{"formula": "CoSi2O5", "sg": "C2/m", "xc": "r2SCAN+U+rVV10", "exfoliation energy normalised by in-plane area [meV/Å²]": 12.6}
{"formula": "BiAlS3", "sg": "Cm", "xc": "r2SCAN+rVV10", "exfoliation energy normalised by in-plane area [meV/Å²]": 29.1}
{"formula": "1T-SiTe2", "xc": "r2SCAN+rVV10", "exfoliation energy normalised by in-plane area [meV/Å²]": 18.9, "exfoliation energy excluding the vdW contribution [meV/Å²]": 4.2}
{"formula": "2H-NbS2", "xc": "r2SCAN+rVV10", "exfoliation energy normalised by in-plane area [meV/Å²]": 22.9, "exfoliation energy excluding the vdW contribution [meV/Å²]": 4.7}
{"formula": "In3Te4", "sg": "R-3m", "xc": "r2SCAN+rVV10", "exfoliation energy normalised by in-plane area [meV/Å²]": 18.3, "exfoliation energy excluding the vdW contribution [meV/Å²]": 3.9}
{"formula": "TaSe2", "sg": "P-62c", "xc": "r2SCAN+D4", "exfoliation energy normalised by in-plane area [meV/Å²]": 14.4}
{"formula": "PtRhSe2ICl", "sg": "P-1", "xc": "rev-vdW-DF2", "exfoliation energy normalised by in-plane area [meV/Å²]": 14.5}
{"formula": "CoO2", "sg": "P-31m", "xc": "r2SCAN+U+rVV10", "exfoliation energy normalised by in-plane area [meV/Å²]": 16.1}
{"formula": "Ta3S", "sg": "P4/nmm", "xc": "r2SCAN+D4", "exfoliation energy normalised by in-plane area [meV/Å²]": 32.1, "exfoliation energy excluding the vdW contribution [meV/Å²]": 13.0}